Calculated properties

## B3 MgTe, temperature: 600, bands: hse06, carriers: electrons, doping: 19
perturbation theory (r2SCAN) results
high-frequency dielectric constant used as input to AMSET: 5.0

## Al2AsP in R3m
perturbation theory (r2SCAN) results
high-frequency dielectric constant used as input to AMSET: 7.8

## half-Heusler TiPdSn
perturbation theory (r2SCAN) results
high-frequency dielectric constant used as input to AMSET: 21.7

## Ag2GaAlS4 in I-4
perturbation theory (r2SCAN) results
high-frequency dielectric constant used as input to AMSET: 5.7

## CdSbS2Br in C2/m
perturbation theory (r2SCAN) results
high-frequency dielectric constant used as input to AMSET: 7.6

## CaGeSe2 in R-3m, temperature: 900, bands: hse06, carriers: holes, doping: 19
perturbation theory (r2SCAN) results
high-frequency dielectric constant used as input to AMSET: 9.5

## Sn2Sb2Te5 in P-3m1
perturbation theory (r2SCAN) results
high-frequency dielectric constant used as input to AMSET: 45.3

## Bi2Te2Se in R-3m, temperature: 600, bands: hse06, carriers: holes, doping: 19
perturbation theory (r2SCAN) results
high-frequency dielectric constant used as input to AMSET: 19.8

## wurtzite-derived Zn<sub>2</sub>PN<sub>3</sub>
perturbation theory (r2SCAN) results
high-frequency dielectric constant used as input to AMSET: 5.0

## Zn<sub>2</sub>SbI in I-42d
perturbation theory (r2SCAN) results
high-frequency dielectric constant used as input to AMSET: 7.7

## Mg<sub>5</sub>ZnO<sub>6</sub> in C2/m
perturbation theory (r2SCAN) results
high-frequency dielectric constant used as input to AMSET: 3.2

## AgCuIn<sub>10</sub>S<sub>16</sub> in P-4m2
perturbation theory (r2SCAN) results
high-frequency dielectric constant used as input to AMSET: 7.3

## Cu<sub>2</sub>CdGeSe<sub>2</sub>S<sub>2</sub> in C2
perturbation theory (r2SCAN) results
high-frequency dielectric constant used as input to AMSET: 9.7

## ZnBeTe<sub>2</sub> in P-4m2
perturbation theory (r2SCAN) results
high-frequency dielectric constant used as input to AMSET: 7.4

## lithium nitrate (LiNO3) in R-3c, #167
perturbation theory (r2SCAN) results
high-frequency dielectric constant used as input to AMSET: 2.6

## Mg2ZnAs2 in P3m1
perturbation theory (r2SCAN) results
high-frequency dielectric constant used as input to AMSET: 10.8

## RbZn<sub>4</sub>P<sub>3</sub> in P4/mmm
perturbation theory (r2SCAN) results
high-frequency dielectric constant used as input to AMSET: 8.6

## Bi<sub>2</sub>Si<sub>3</sub>O<sub>9</sub> in P6<sub>3</sub>/m
perturbation theory (r2SCAN) results
high-frequency dielectric constant used as input to AMSET: 3.4

## orthorhombic LaInO<sub>3</sub> in Pnma
perturbation theory (r2SCAN) results
high-frequency dielectric constant used as input to AMSET: 4.5

## BaLaGa<sub>3</sub>O<sub>7</sub> in Cmm2
perturbation theory (r2SCAN) results
high-frequency dielectric constant used as input to AMSET: 3.5

## BaP<sub>4</sub>Te<sub>2</sub> in Pnma
perturbation theory (r2SCAN) results
high-frequency dielectric constant used as input to AMSET: 9.9

## rock salt SrSe in Fm-3m
perturbation theory (r2SCAN) results
high-frequency dielectric constant used as input to AMSET: 4.7

## Li<sub>2</sub>SnS<sub>3</sub> in C2/c
perturbation theory (r2SCAN) results
high-frequency dielectric constant used as input to AMSET: 6.1

## Cu<sub>2</sub>CdSiTe<sub>2</sub>Se<sub>2</sub> in Fmm2
perturbation theory (r2SCAN) results
high-frequency dielectric constant used as input to AMSET: 9.8